DFT results

r²SCAN run on rhombohedral potassium niobate (space group R3m), substitutional nickel impurity at the niobium site (NiNb), 25% Ni-doped finished: calculated widest gap in the density of states around E_F = 1.241 eV, calculated energy of the lowest unoccupied state relative to the highest occupied state = 0.000 eV
DSH run on BeZnTe2 (space group P3m1) finished: calculated widest gap in the density of states around E_F = 2.928 eV, calculated energy of the lowest unoccupied state relative to the highest occupied state = 2.928 eV
HSE06 run on Mg2ZnBN3 (space group P63/mmc) finished: calculated widest gap in the density of states around E_F = 2.096 eV, calculated energy of the lowest unoccupied state relative to the highest occupied state = 2.096 eV
PBEsol0 run on Ge6SSeTe4 (space group Pm), neutral selenium on the germanium site (SeGe) (next to 1 S), supercell of 24 atoms finished: calculated widest gap in the density of states around E_F = 0.852 eV, calculated energy of the lowest unoccupied state relative to the highest occupied state = 0.852 eV